Relaxed structures from a DFT study of Mg on Si's site at the Si core of the basal 90° Shockley partial in SiC (P63mc)

They can include metastable forms and reference structures, such as a clean host or a free molecule. Learned potentials proposed many of the starting structures, and made any amorphous part.

The defect in the dipole's cell (C448MgSi447, charge -2), relaxed in r2SCAN:
896
Lattice="19.5527 -20.1928 -1.5565 17.7566 20.1928 1.5522 0 0 12.3107" pbc="T T T"
Si 8.976 -2.386 -0.186
C 8.891 -5.503 -0.065
C 17.583 -17.965 -0.014
Si 19.368 -17.343 -0.01
C 19.456 -15.448 -0.011
Si 15.934 -14.8 -0.014
Si 21.242 -14.823 -0.012
C 15.97 -12.906 -0.013
C 21.284 -12.92 -0.013
Si 14.202 -12.28 -0.015
Si 19.511 -12.288 -0.013
Si 24.853 -12.308 -0.02
C 14.205 -10.402 -0.015
C 19.522 -10.395 -0.012
C 24.866 -10.399 -0.014
Si 12.429 -9.793 -0.017
Si 17.743 -9.765 -0.012
Si 23.084 -9.754 -0.012
Si 28.434 -9.759 -0.015
C 12.413 -7.916 -0.021
C 17.722 -7.872 -0.011
C 23.076 -7.846 -0.009
C 28.445 -7.836 -0.007
Si 8.885 -7.354 -0.037
Si 14.172 -7.284 -0.014
Si 19.492 -7.238 -0.01
Si 24.859 -7.196 -0.008
Si 30.238 -7.205 -0.013
C 14.131 -5.405 -0.01
C 19.438 -5.349 -0.008
C 24.83 -5.294 -0.001
C 30.268 -5.297 -0.014
Si 10.646 -4.888 -0.02
Si 5.41 -4.812 -0.022
Si 15.876 -4.748 -0.007
Si 21.206 -4.701 -0.009
Si 32.087 -4.691 -0.008
Si 26.626 -4.631 0.042
C 10.654 -3.056 -0.01
C 5.494 -2.925 -0.02
C 15.774 -2.856 0.001
C 21.085 -2.807 -0.011
C 32.181 -2.796 -0.011
Si 13.991 -2.254 0.003
Si 3.793 -2.237 0.01
Si 19.269 -2.194 -0.005
Si 24.67 -2.09 0.01
Si 30.392 -2.107 -0.018
C 13.784 -0.366 0.027
C 19.048 -0.31 -0.004
C 36.017 -0.304 -0.007
C 26.571 -2.735 0.114
C 4.059 -0.345 0.07
Si 5.933 0.244 0.121
Si 11.991 0.229 0.07
Si 27.167 0.514 0.365
Si 9.407 0.204 1.201
C 8.074 -3.027 1.362
Si 25.071 0.541 1.421
C 8.967 2.095 1.412
C 20.236 -17.979 1.532
C 22.121 -15.465 1.528
C 16.806 -15.432 1.525
Si 18.581 -14.809 1.526
Si 23.919 -14.85 1.521
C 13.325 -12.883 1.525
C 18.623 -12.912 1.526
C 23.954 -12.939 1.521
Si 16.854 -12.284 1.525
Si 22.178 -12.294 1.525
C 11.549 -10.41 1.523
C 16.86 -10.398 1.525
C 22.191 -10.394 1.527
C 27.541 -10.411 1.524
Si 9.774 -9.807 1.52
Si 15.084 -9.779 1.525
Si 20.409 -9.76 1.528
Si 25.761 -9.753 1.526
C 9.766 -7.94 1.509
C 15.064 -7.893 1.524
C 20.392 -7.861 1.529
C 25.764 -7.835 1.531
Si 11.531 -7.326 1.524
Si 16.825 -7.256 1.528
Si 22.17 -7.221 1.53
Si 27.554 -7.191 1.539
C 6.258 -5.454 1.514
C 11.511 -5.463 1.528
C 16.774 -5.37 1.531
C 22.12 -5.329 1.532
Si 8.031 -4.877 1.456
Si 13.244 -4.787 1.529
Si 18.529 -4.724 1.532
Si 23.897 -4.667 1.532
Si 29.391 -4.658 1.539
C 2.894 -2.87 1.541
C 13.169 -2.896 1.541
C 18.412 -2.831 1.534
C 23.774 -2.777 1.53
C 29.466 -2.769 1.543
Si 6.375 -2.357 1.525
Si 11.398 -2.311 1.525
Si 16.612 -2.215 1.541
Si 21.942 -2.168 1.532
Si 33.126 -2.171 1.53
C 1.352 -0.316 1.549
C 21.664 -0.29 1.536
C 33.389 -0.283 1.513
Si 19.883 0.329 1.543
Si 35.171 0.334 1.53
Si 29.942 0.381 1.523
C 3.355 2.195 1.55
C 14.379 2.178 1.55
C 19.715 2.223 1.542
Si 5.181 2.797 1.543
Si 10.752 2.758 1.515
Si 16.152 2.822 1.545
Si 21.463 2.868 1.538
Si 31.851 2.885 1.537
C 5.249 4.698 1.535
C 10.687 4.659 1.53
C 16.065 4.713 1.542
C 21.389 4.755 1.543
C 31.919 4.777 1.54
Si 7.056 5.309 1.508
Si 12.469 5.316 1.539
Si 17.837 5.356 1.541
Si 23.144 5.406 1.545
Si 28.421 5.451 1.54
C 7.078 7.229 1.527
C 12.444 7.225 1.541
C 17.796 7.252 1.542
C 23.114 7.289 1.543
C 28.423 7.323 1.539
Si 10.655 7.855 1.538
Si 16.013 7.87 1.542
Si 21.341 7.889 1.542
Si 26.649 7.915 1.543
C 10.659 9.769 1.543
C 16.007 9.764 1.544
C 21.327 9.768 1.541
C 26.644 9.78 1.535
Si 14.23 10.403 1.544
Si 19.558 10.397 1.542
Si 24.868 10.384 1.537
C 14.254 12.306 1.548
C 19.573 12.288 1.544
C 24.867 12.253 1.533
Si 16.041 12.931 1.547
Si 21.348 12.9 1.541
C 21.392 14.782 1.542
Si 17.893 15.451 1.55
C 27.565 -5.286 1.555
Si 27.668 -2.099 1.604
C 11.156 -0.421 1.591
C 16.388 -0.33 1.558
Si 3.154 0.303 1.566
Si 14.57 0.285 1.583
C 30.079 2.283 1.551
C 24.895 2.399 1.551
Si 26.656 2.983 1.581
C 26.658 4.849 1.566
C 16.1 14.823 1.55
C 18.011 17.346 1.555
Si 16.259 17.995 1.552
C 28.172 -0.248 1.732
C 6.748 -0.522 1.758
C 8.28 -0.527 2.471
Si 8.81 -2.357 2.905
Si 8.884 -7.34 3.043
C 8.88 -5.478 3.018
Si 10.62 -4.832 3.048
Si 24.676 -2.112 3.041
C 24.365 -0.235 3.004
C 30.827 -0.249 3.026
Si 22.538 0.36 3.049
Si 7.941 2.72 2.971
C 7.954 4.642 3.026
C 17.58 -17.963 3.064
Si 19.365 -17.341 3.068
C 19.454 -15.447 3.066
Si 15.945 -14.785 3.065
Si 21.239 -14.822 3.065
C 15.977 -12.897 3.065
C 21.283 -12.92 3.064
Si 14.205 -12.281 3.066
Si 19.51 -12.288 3.065
Si 24.855 -12.31 3.058
C 14.207 -10.404 3.064
C 19.521 -10.395 3.066
C 24.867 -10.4 3.064
Si 12.432 -9.797 3.062
Si 17.741 -9.767 3.066
Si 23.085 -9.754 3.066
Si 28.435 -9.76 3.066
C 12.419 -7.926 3.057
C 17.72 -7.874 3.067
C 23.077 -7.845 3.068
C 28.447 -7.839 3.078
Si 14.174 -7.285 3.062
Si 19.49 -7.24 3.068
Si 24.861 -7.195 3.069
Si 30.238 -7.204 3.08
C 14.134 -5.406 3.063
C 19.435 -5.351 3.071
C 24.833 -5.29 3.069
C 30.269 -5.293 3.091
Si 5.411 -4.817 3.064
Si 15.876 -4.746 3.07
Si 21.202 -4.704 3.07
Si 32.092 -4.694 3.078
Si 26.626 -4.618 3.075
C 5.499 -2.939 3.072
C 10.577 -2.936 3.055
C 15.771 -2.852 3.078
C 21.077 -2.813 3.072
C 32.192 -2.803 3.083
C 26.57 -2.691 3.075
Si 3.788 -2.247 3.08
Si 13.982 -2.248 3.085
Si 19.265 -2.196 3.075
Si 30.416 -2.108 3.078
C 13.698 -0.366 3.14
C 3.977 -0.349 3.109
C 19.035 -0.313 3.077
C 36.022 -0.302 3.077
Si 5.767 0.241 3.145
Si 0.511 0.321 3.094
Si 17.243 0.312 3.088
Si 32.571 0.357 3.054
C 6.069 2.132 3.067
C 11.661 2.12 3.086
C 17.064 2.205 3.082
C 22.342 2.251 3.079
C 32.712 2.255 3.074
C 27.522 2.377 3.133
Si 2.487 2.831 3.092
Si 13.452 2.782 3.089
Si 18.822 2.844 3.079
Si 24.062 2.936 3.095
Si 34.482 2.868 3.075
Si 29.273 2.991 3.083
C 13.376 4.681 3.08
C 18.736 4.733 3.08
C 24.021 4.811 3.096
C 29.296 4.85 3.077
Si 9.758 5.28 3.065
Si 15.157 5.335 3.082
Si 20.498 5.376 3.08
Si 25.779 5.446 3.096
Si 31.065 5.43 3.077
C 9.758 7.207 3.075
C 15.121 7.239 3.081
C 20.459 7.266 3.08
C 25.765 7.317 3.084
Si 7.978 7.865 3.07
Si 13.333 7.861 3.082
Si 18.682 7.879 3.08
Si 23.992 7.905 3.081
Si 29.307 7.914 3.078
C 13.333 9.765 3.084
C 18.671 9.767 3.081
C 23.982 9.775 3.077
Si 11.554 10.42 3.083
Si 16.899 10.4 3.082
Si 22.211 10.392 3.079
C 11.572 12.339 3.089
C 16.92 12.297 3.085
C 22.217 12.273 3.079
Si 18.7 12.919 3.084
Si 23.991 12.869 3.072
Si 13.369 12.952 3.087
C 13.418 14.847 3.09
C 18.757 14.808 3.087
Si 20.541 15.429 3.084
Si 15.225 15.468 3.089
C 15.34 17.363 3.092
Si 18.915 17.98 3.094
Si 11.821 0.219 3.187
Si 27.872 0.56 3.427
Si 8.341 0.214 4.293
C 8.06 -3.006 4.495
Si 29.974 0.534 4.486
C 8.796 2.082 4.502
C 20.233 -17.977 4.607
Si 22.036 -17.359 4.61
C 22.12 -15.463 4.603
C 16.806 -15.433 4.604
Si 18.581 -14.81 4.606
Si 23.918 -14.848 4.596
C 13.322 -12.889 4.604
C 18.623 -12.912 4.605
C 23.954 -12.938 4.597
Si 16.854 -12.284 4.606
Si 22.177 -12.294 4.602
C 11.55 -10.409 4.6
C 16.86 -10.397 4.605
C 22.191 -10.394 4.604
C 27.539 -10.412 4.601
Si 9.774 -9.809 4.596
Si 15.084 -9.776 4.603
Si 20.409 -9.76 4.605
Si 25.761 -9.751 4.603
C 9.767 -7.943 4.582
C 15.063 -7.89 4.603
C 20.393 -7.859 4.607
C 25.762 -7.831 4.608
Si 11.53 -7.324 4.588
Si 16.825 -7.256 4.606
Si 22.172 -7.22 4.607
Si 27.548 -7.176 4.614
C 6.259 -5.46 4.596
C 11.509 -5.458 4.581
C 16.773 -5.37 4.609
C 22.125 -5.325 4.609
C 27.539 -5.249 4.625
Si 8.023 -4.868 4.555
Si 13.25 -4.799 4.603
Si 18.528 -4.724 4.61
Si 23.906 -4.664 4.607
Si 29.342 -4.596 4.616
C 2.897 -2.865 4.621
C 13.183 -2.918 4.613
C 18.411 -2.832 4.615
C 23.805 -2.765 4.599
C 29.34 -2.626 4.613
Si 11.417 -2.365 4.626
Si 6.379 -2.299 4.608
Si 16.613 -2.216 4.618
Si 21.951 -2.168 4.604
Si 33.135 -2.171 4.613
C 1.368 -0.316 4.643
C 16.401 -0.33 4.626
C 21.681 -0.29 4.585
C 33.387 -0.283 4.603
Si 14.595 0.287 4.641
Si 19.888 0.329 4.605
Si 35.17 0.336 4.615
Si 25.096 0.392 4.584
C 3.37 2.189 4.634
C 14.395 2.18 4.623
C 19.712 2.223 4.616
C 24.945 2.294 4.622
C 30.139 2.392 4.615
Si 10.683 2.685 4.598
Si 5.202 2.783 4.627
Si 16.16 2.825 4.621
Si 21.459 2.866 4.615
Si 31.887 2.931 4.616
C 10.654 4.619 4.61
C 5.256 4.688 4.615
C 16.069 4.715 4.62
C 21.386 4.755 4.618
C 26.654 4.843 4.634
C 31.939 4.809 4.616
Si 7.063 5.295 4.588
Si 12.452 5.296 4.616
Si 17.84 5.357 4.619
Si 23.136 5.421 4.622
Si 28.421 5.444 4.626
C 7.08 7.221 4.604
C 12.436 7.214 4.618
C 17.798 7.253 4.62
C 23.109 7.298 4.62
C 28.423 7.319 4.619
Si 10.653 7.855 4.615
Si 16.014 7.871 4.62
Si 21.338 7.893 4.619
Si 26.649 7.917 4.619
C 10.659 9.769 4.62
C 16.008 9.765 4.621
C 21.326 9.771 4.618
C 26.644 9.78 4.611
Si 14.231 10.405 4.622
Si 19.557 10.398 4.62
Si 24.869 10.386 4.614
C 14.254 12.309 4.625
C 19.572 12.288 4.622
C 24.868 12.258 4.61
Si 16.042 12.931 4.624
Si 21.347 12.899 4.619
C 16.101 14.824 4.627
C 21.391 14.781 4.621
Si 17.894 15.452 4.627
C 18.013 17.349 4.633
Si 16.26 17.996 4.631
Si 27.366 -2.05 4.669
C 6.596 -0.402 4.687
C 26.848 -0.224 4.74
Si 3.182 0.298 4.667
Si 26.663 2.977 4.659
C 11.025 -0.534 4.836
C 9.484 -0.554 5.513
Si 8.976 -2.386 5.97
C 17.58 -17.965 6.142
Si 19.366 -17.343 6.147
C 19.455 -15.449 6.144
Si 15.932 -14.8 6.143
Si 21.241 -14.824 6.144
C 15.97 -12.905 6.142
C 21.284 -12.921 6.142
Si 14.204 -12.279 6.143
Si 19.511 -12.288 6.143
Si 24.853 -12.308 6.136
C 14.205 -10.401 6.14
C 19.521 -10.395 6.144
C 24.866 -10.398 6.142
Si 12.429 -9.793 6.139
Si 17.742 -9.766 6.143
Si 23.084 -9.753 6.143
Si 28.434 -9.758 6.141
C 12.413 -7.916 6.135
C 17.722 -7.872 6.144
C 23.076 -7.846 6.146
C 28.444 -7.834 6.148
Si 8.885 -7.354 6.119
Si 14.172 -7.284 6.142
Si 19.492 -7.239 6.146
Si 24.859 -7.195 6.148
Si 30.237 -7.204 6.14
C 8.891 -5.503 6.091
C 14.131 -5.405 6.146
C 19.437 -5.35 6.148
C 30.267 -5.295 6.137
Si 10.646 -4.888 6.135
Si 5.41 -4.812 6.133
Si 15.876 -4.748 6.149
Si 21.205 -4.702 6.148
Si 32.085 -4.685 6.147
C 10.654 -3.056 6.146
C 5.494 -2.925 6.136
C 21.085 -2.809 6.147
C 32.175 -2.787 6.139
Si 30.381 -2.093 6.139
C 24.232 -0.258 6.105
C 30.71 -0.213 6.068
Si 22.492 0.352 6.133
Si 32.518 0.369 6.121
C 11.688 2.121 6.142
C 22.338 2.25 6.148
Si 7.952 2.724 6.09
Si 24.063 2.939 6.149
C 7.958 4.645 6.125
C 24.02 4.813 6.149
Si 9.759 5.284 6.144
Si 7.978 7.864 6.147
C 24.828 -5.291 6.153
Si 26.62 -4.617 6.182
C 15.774 -2.857 6.157
C 26.554 -2.703 6.228
Si 13.991 -2.254 6.159
Si 3.793 -2.237 6.166
Si 19.269 -2.196 6.152
Si 24.647 -2.113 6.166
C 13.783 -0.366 6.183
C 4.059 -0.345 6.227
C 19.05 -0.311 6.156
C 36.019 -0.303 6.153
Si 11.991 0.228 6.226
Si 0.501 0.323 6.169
Si 17.241 0.311 6.168
C 6.1 2.141 6.183
C 17.064 2.205 6.163
C 32.704 2.258 6.153
C 27.5 2.371 6.2
Si 13.464 2.795 6.153
Si 18.824 2.841 6.159
Si 29.258 2.942 6.172
Si 34.477 2.866 6.158
C 13.381 4.688 6.156
C 18.737 4.731 6.159
C 29.289 4.823 6.162
Si 15.16 5.339 6.157
Si 20.5 5.374 6.159
Si 31.057 5.42 6.158
Si 25.777 5.457 6.165
C 9.759 7.209 6.152
C 15.123 7.24 6.158
C 20.461 7.265 6.159
C 25.763 7.326 6.155
Si 13.334 7.86 6.156
Si 18.683 7.879 6.159
Si 23.991 7.908 6.157
Si 29.308 7.916 6.157
C 13.335 9.763 6.159
C 18.672 9.767 6.159
C 23.981 9.777 6.154
Si 11.556 10.415 6.16
Si 16.899 10.4 6.161
Si 22.211 10.393 6.157
C 11.578 12.327 6.165
C 16.92 12.298 6.163
C 22.217 12.273 6.157
Si 18.7 12.92 6.162
Si 23.992 12.866 6.151
Si 13.371 12.95 6.166
C 13.424 14.845 6.17
C 18.757 14.81 6.165
Si 20.541 15.431 6.163
Si 15.228 15.468 6.168
C 15.346 17.363 6.17
Si 18.917 17.981 6.175
Si 5.933 0.244 6.277
Si 27.179 0.542 6.458
Si 9.407 0.204 7.357
C 8.074 -3.027 7.517
Si 8.031 -4.877 7.611
C 28.233 -0.34 7.585
Si 29.912 0.374 7.648
Si 25.097 0.554 7.555
C 8.967 2.095 7.568
C 20.233 -17.98 7.688
Si 22.038 -17.362 7.691
C 22.12 -15.465 7.684
C 16.805 -15.434 7.681
Si 18.579 -14.811 7.681
Si 23.918 -14.85 7.677
C 13.328 -12.881 7.681
C 18.623 -12.912 7.681
C 23.954 -12.939 7.677
Si 16.854 -12.284 7.681
Si 22.178 -12.294 7.681
C 11.55 -10.41 7.679
C 16.86 -10.398 7.681
C 22.191 -10.394 7.683
C 27.54 -10.41 7.679
Si 9.773 -9.81 7.676
Si 15.084 -9.779 7.681
Si 20.409 -9.76 7.683
Si 25.761 -9.751 7.681
C 9.766 -7.942 7.664
C 15.064 -7.893 7.68
C 20.393 -7.861 7.685
C 25.763 -7.832 7.686
Si 11.531 -7.327 7.679
Si 16.825 -7.257 7.683
Si 22.17 -7.221 7.686
Si 27.551 -7.182 7.692
C 6.258 -5.455 7.67
C 11.51 -5.464 7.683
C 16.774 -5.37 7.687
C 22.121 -5.328 7.688
C 27.561 -5.271 7.702
Si 13.243 -4.788 7.684
Si 18.53 -4.724 7.688
Si 23.899 -4.668 7.691
Si 29.395 -4.661 7.696
C 2.893 -2.87 7.696
C 13.168 -2.896 7.697
C 18.413 -2.832 7.691
C 23.779 -2.777 7.693
C 29.479 -2.789 7.697
Si 6.375 -2.358 7.681
Si 11.398 -2.311 7.681
Si 16.613 -2.216 7.697
Si 21.947 -2.169 7.691
Si 33.116 -2.168 7.687
Si 27.69 -2.084 7.706
C 11.156 -0.421 7.747
C 1.351 -0.316 7.707
C 16.389 -0.33 7.715
C 21.691 -0.289 7.69
C 33.367 -0.278 7.664
Si 3.154 0.303 7.723
Si 14.57 0.285 7.738
Si 19.897 0.33 7.698
Si 35.158 0.335 7.684
C 3.355 2.195 7.706
C 14.38 2.178 7.705
C 19.721 2.223 7.696
C 30.074 2.28 7.701
C 24.901 2.403 7.694
Si 5.181 2.797 7.699
Si 10.752 2.757 7.67
Si 16.153 2.822 7.701
Si 21.471 2.866 7.694
Si 31.841 2.883 7.697
Si 26.663 3.017 7.748
C 5.249 4.698 7.69
C 10.687 4.659 7.686
C 16.065 4.713 7.697
C 21.393 4.753 7.697
C 31.919 4.778 7.695
C 26.649 4.882 7.698
Si 7.056 5.309 7.664
Si 12.469 5.316 7.694
Si 17.838 5.356 7.697
Si 23.149 5.405 7.702
Si 28.422 5.453 7.703
C 7.077 7.229 7.682
C 12.443 7.226 7.696
C 17.796 7.252 7.697
C 23.116 7.288 7.698
C 28.426 7.326 7.694
Si 10.655 7.855 7.693
Si 16.013 7.871 7.698
Si 21.343 7.888 7.697
Si 26.649 7.912 7.697
C 10.659 9.77 7.698
C 16.007 9.765 7.699
C 21.328 9.768 7.696
C 26.643 9.779 7.69
Si 14.23 10.403 7.7
Si 19.558 10.397 7.698
Si 24.868 10.383 7.693
C 14.254 12.307 7.704
C 19.573 12.288 7.7
C 24.867 12.253 7.689
Si 16.041 12.931 7.703
Si 21.348 12.9 7.697
C 16.1 14.823 7.706
C 21.392 14.782 7.698
Si 17.893 15.451 7.705
C 18.011 17.347 7.711
Si 16.259 17.996 7.71
C 6.748 -0.522 7.913
C 8.28 -0.527 8.627
Si 8.81 -2.358 9.06
Si 7.941 2.72 9.127
C 17.574 -17.965 9.219
Si 19.361 -17.342 9.223
C 19.452 -15.448 9.221
Si 15.943 -14.787 9.221
Si 21.238 -14.823 9.221
C 15.979 -12.897 9.221
C 21.282 -12.92 9.219
Si 14.207 -12.282 9.221
Si 19.509 -12.288 9.221
Si 24.855 -12.31 9.213
C 14.207 -10.404 9.221
C 19.521 -10.395 9.222
C 24.868 -10.399 9.219
Si 12.432 -9.798 9.217
Si 17.741 -9.767 9.221
Si 23.086 -9.753 9.221
Si 28.433 -9.758 9.221
C 12.419 -7.926 9.213
C 17.721 -7.873 9.222
C 23.079 -7.843 9.224
C 28.444 -7.835 9.23
Si 8.884 -7.341 9.199
Si 14.174 -7.285 9.217
Si 19.491 -7.239 9.224
Si 24.863 -7.191 9.225
Si 30.238 -7.206 9.236
C 8.88 -5.479 9.174
C 14.134 -5.406 9.219
C 19.437 -5.35 9.227
C 24.837 -5.286 9.226
C 30.269 -5.302 9.248
Si 5.411 -4.817 9.219
Si 10.62 -4.832 9.203
Si 15.876 -4.746 9.226
Si 21.205 -4.702 9.227
Si 32.088 -4.693 9.233
Si 26.632 -4.602 9.231
C 5.499 -2.939 9.227
C 10.577 -2.937 9.211
C 15.77 -2.853 9.233
C 21.083 -2.812 9.229
C 32.188 -2.803 9.238
C 26.586 -2.676 9.22
Si 3.788 -2.247 9.235
Si 13.981 -2.248 9.24
Si 19.269 -2.197 9.231
Si 24.703 -2.104 9.203
Si 30.403 -2.105 9.236
C 19.042 -0.313 9.229
C 30.787 -0.252 9.172
C 36.009 -0.302 9.232
C 24.412 -0.226 9.159
Si 0.504 0.321 9.249
Si 17.248 0.312 9.241
Si 22.566 0.364 9.208
Si 32.525 0.356 9.215
C 6.069 2.132 9.222
C 11.661 2.12 9.241
C 17.067 2.205 9.237
C 22.349 2.252 9.234
C 32.703 2.252 9.23
Si 13.453 2.783 9.245
Si 18.825 2.844 9.233
Si 34.471 2.865 9.231
Si 29.234 2.966 9.246
C 7.954 4.642 9.181
C 13.376 4.681 9.236
C 18.738 4.733 9.234
C 29.306 4.85 9.233
Si 9.758 5.28 9.22
Si 15.157 5.336 9.237
Si 20.501 5.375 9.235
Si 31.063 5.429 9.236
C 9.758 7.207 9.231
C 15.121 7.239 9.237
C 20.461 7.265 9.235
C 25.767 7.317 9.241
Si 7.978 7.865 9.225
Si 13.333 7.861 9.237
Si 18.684 7.879 9.236
Si 23.995 7.904 9.237
Si 29.31 7.913 9.235
C 13.333 9.765 9.239
C 18.672 9.767 9.236
C 23.982 9.774 9.232
Si 11.554 10.421 9.238
Si 16.899 10.4 9.238
Si 22.212 10.391 9.234
C 11.571 12.34 9.243
C 16.921 12.297 9.24
C 22.218 12.273 9.234
Si 18.7 12.919 9.239
Si 23.992 12.868 9.227
Si 13.367 12.953 9.241
C 13.416 14.849 9.244
C 18.757 14.809 9.242
Si 20.54 15.429 9.24
Si 15.222 15.47 9.244
C 15.335 17.366 9.245
C 13.698 -0.366 9.295
C 3.977 -0.349 9.265
Si 5.767 0.241 9.301
Si 11.821 0.219 9.342
C 27.492 2.495 9.255
Si 24.075 2.928 9.255
C 24.027 4.807 9.251
Si 25.787 5.443 9.255
Si 18.914 17.98 9.25
Mg 27.712 0.45 9.461
Si 8.341 0.214 10.448
C 9.767 -7.944 10.737
Si 11.53 -7.324 10.743
C 11.509 -5.458 10.736
Si 8.023 -4.868 10.71
C 8.06 -3.006 10.65
C 21.688 -0.286 10.737
Si 29.91 0.493 10.715
C 8.796 2.082 10.658
Si 7.063 5.296 10.743
C 20.232 -17.978 10.761
Si 22.035 -17.359 10.765
C 22.119 -15.464 10.758
C 16.805 -15.435 10.76
Si 18.58 -14.811 10.761
Si 23.918 -14.848 10.752
C 13.322 -12.892 10.759
C 18.624 -12.913 10.761
C 23.954 -12.938 10.752
Si 16.855 -12.283 10.76
Si 22.178 -12.294 10.757
C 11.55 -10.411 10.756
C 16.86 -10.397 10.761
C 22.192 -10.394 10.759
C 27.539 -10.412 10.756
Si 9.774 -9.81 10.75
Si 15.084 -9.777 10.758
Si 20.41 -9.759 10.76
Si 25.761 -9.75 10.759
C 15.063 -7.89 10.758
C 20.395 -7.858 10.762
C 25.763 -7.831 10.764
Si 16.825 -7.256 10.761
Si 22.174 -7.217 10.763
Si 27.548 -7.173 10.769
C 6.259 -5.461 10.751
C 16.773 -5.37 10.764
C 22.13 -5.321 10.765
C 27.54 -5.249 10.783
Si 13.25 -4.799 10.758
Si 18.529 -4.724 10.765
Si 23.913 -4.657 10.765
Si 29.345 -4.597 10.773
C 2.895 -2.864 10.776
C 13.183 -2.918 10.768
C 18.411 -2.832 10.769
C 23.818 -2.756 10.757
C 29.347 -2.641 10.777
Si 11.417 -2.365 10.781
Si 6.379 -2.299 10.763
Si 16.614 -2.216 10.772
Si 21.962 -2.164 10.761
Si 33.129 -2.174 10.765
C 6.596 -0.402 10.842
C 1.365 -0.316 10.796
C 16.402 -0.33 10.778
C 33.364 -0.285 10.759
Si 3.181 0.298 10.822
Si 14.595 0.287 10.795
Si 19.894 0.33 10.757
Si 35.153 0.335 10.769
Si 25.125 0.377 10.783
C 3.369 2.189 10.789
C 14.396 2.18 10.778
C 19.715 2.223 10.771
C 24.941 2.289 10.788
C 30.129 2.381 10.776
Si 10.683 2.685 10.754
Si 5.201 2.783 10.782
Si 16.161 2.825 10.775
Si 21.462 2.867 10.77
Si 31.867 2.92 10.771
Si 26.67 2.959 10.789
C 10.654 4.619 10.765
C 5.256 4.688 10.77
C 16.07 4.715 10.774
C 21.389 4.756 10.773
C 26.651 4.845 10.807
C 31.942 4.806 10.772
Si 12.452 5.296 10.771
Si 17.84 5.357 10.774
Si 23.143 5.417 10.777
Si 28.42 5.435 10.777
C 7.08 7.222 10.76
C 12.435 7.215 10.773
C 17.798 7.253 10.774
C 23.112 7.296 10.776
C 28.425 7.315 10.775
Si 10.652 7.856 10.77
Si 16.014 7.871 10.775
Si 21.34 7.891 10.774
Si 26.651 7.91 10.778
C 10.659 9.771 10.775
C 16.007 9.765 10.776
C 21.326 9.77 10.774
C 26.644 9.776 10.768
Si 14.23 10.405 10.777
Si 19.557 10.398 10.775
Si 24.87 10.384 10.77
C 14.254 12.309 10.779
C 19.572 12.288 10.777
C 24.868 12.257 10.765
Si 16.041 12.932 10.779
Si 21.347 12.899 10.774
C 16.099 14.824 10.781
C 21.391 14.78 10.776
Si 17.893 15.453 10.782
C 18.009 17.35 10.788
Si 16.255 17.996 10.786
Si 27.363 -2.046 10.852
C 11.025 -0.534 10.991
C 26.768 -0.337 11.106
C 9.484 -0.554 11.668
Si 7.952 2.724 12.245
C 24.197 -0.244 12.285
C 30.725 -0.238 12.283
Si 0.499 0.323 12.321
Si 17.24 0.311 12.32
Si 22.474 0.359 12.298
Si 32.508 0.359 12.29
C 6.1 2.141 12.338
C 11.688 2.121 12.297
C 17.063 2.205 12.317
C 22.332 2.255 12.308
C 32.701 2.251 12.309
Si 13.465 2.795 12.308
Si 18.823 2.842 12.313
Si 24.063 2.935 12.303
Si 29.252 2.93 12.313
Si 34.473 2.863 12.311
C 7.958 4.645 12.281
C 13.381 4.688 12.311
C 18.737 4.731 12.313
C 24.02 4.811 12.312
C 29.287 4.817 12.32
Si 9.759 5.284 12.3
Si 15.16 5.339 12.311
Si 20.5 5.374 12.313
Si 25.781 5.444 12.329
Si 31.056 5.414 12.308
C 9.759 7.21 12.308
C 15.123 7.24 12.313
C 20.46 7.265 12.313
C 25.764 7.318 12.321
Si 7.978 7.865 12.302
Si 13.335 7.86 12.311
Si 18.683 7.879 12.314
Si 23.993 7.904 12.315
Si 29.308 7.913 12.31
C 13.335 9.763 12.314
C 18.671 9.766 12.314
C 23.982 9.774 12.31
Si 11.556 10.414 12.316
Si 16.899 10.4 12.315
Si 22.212 10.391 12.312
C 11.578 12.326 12.322
C 16.92 12.298 12.318
C 22.218 12.272 12.312
Si 13.37 12.949 12.321
Si 18.7 12.92 12.317
Si 23.992 12.866 12.306
C 13.423 14.843 12.324
C 18.756 14.81 12.319
Si 20.541 15.431 12.318
Si 15.226 15.467 12.323
C 15.342 17.362 12.326
Si 18.916 17.981 12.33
C 27.496 2.346 12.369
